{"formula": "hexagonal SrNiO3", "sg": "P63/mmc, hexagonal", "case": "-1.5% uniaxial strain along [1-100]", "xc": "HSE06 hybrid DFT", "remark": "doubtful", "electron effective mass [m₀]": 1.25}
{"formula": "Y3Sc3RhPbSi", "sg": "P-6, hexagonal", "case": "-1.2% biaxial strain in the (0001) plane", "xc": "DFT (PBEsol)", "theoretical band-gap energy [eV]": 0.0}
{"formula": "AgAlGeS4", "sg": "P1, triclinic", "xc": "DFT (PBEsol)", "remark": "doubtful: it relaxed to a cell whose proportions differ from the given one's by over 8%", "formation energy from the elements [eV atom⁻¹]": -0.5}
{"formula": "eta-AuSn4", "sg": "Ccce, orthorhombic", "xc": "DFT-LDA", "N(E) within ~0.2 eV of EF [states/eV per atom]": 0.433}
{"formula": "Li2Lu2Pd2SnSi", "sg": "R3m", "xc": "r2SCAN meta-GGA", "V/N [Å³ per atom]": 17}
{"formula": "Ti2Ta2Nb2C3", "sg": "C2/m, monoclinic", "case": "-0.75% biaxial strain in the (001) plane", "xc": "LAK", "N(E) within ~0.2 eV of EF [states/eV per atom]": 0.376}
{"formula": "CdHg2Zn2Se5", "sg": "R3m, rhombohedral", "case": "R3m order with 12% unlike pairs", "xc": "GAM", "remark": "doubtful: it includes the strain energy of another functional's geometry", "E_rel (reference: R3m ordering, 0% unlike pairs) [meV atom⁻¹]": -0.091}
{"formula": "InBAsSb", "sg": "P4/mmm, tetragonal", "xc": "SCAN", "V/N [Å³ per atom]": 20}